DFT results

(100) Li₂BaGeO₄ surface [I4̄2m], slab thickness = 13.4 Å by HSE06 → calculated direct gap Eg,dir 4.534 eV
CaMg3Zn8 [Cm], Al substituting for Mg (next to 3 Ca, 1 Mg and 12 Zn), 1 in 9 by OFR2 → average DOS within approximately ±0.4 eV of the Fermi level 0.305 states/eV per atom
(112̄0) In₂TeSe surface [R3̄m], slab thickness = 6.4 Å by LDA (remark: doubtful: it includes the strain energy of another functional's geometry) → surface energy 0.5 J/m²
HgZnTe₂ [P1], Cd substituting for Zn (site 1 of 3), 1-in-6 replacement by TM (remark: doubtful: it includes the strain energy of another functional's geometry) → ΔE_sub 0.0 eV
Pt6ZnSb [P4/mmm], Ag substituting for Pt (next to 8 Pt, 2 Sb and 2 Zn), 1 in 24 by vdW-DF2 → average DOS within approximately ±0.4 eV of the Fermi level 0.586 states/eV per atom
(100) La₂Mn₂O₃Se₂ surface [I4/mmm], slab thickness = 4.0 Å by PBEsol (remark: not the ground state) → EA 3.8 eV
LaRh₃In₄ [Im3̄m] by LAK → E_form 0.0 eV per atom
Ba₂SrCaO₄ [P4/mmm] by LDA → mh* (harmonic average over directions) 0.786 m0, G_VRH 53.45 GPa, VRH Young's modulus 135.1 GPa, ν_VRH 0.264, longitudinal wave velocity of the polycrystalline aggregate 5.548 km/s, transverse acoustic velocity vT in polycrystalline form 3.143 km/s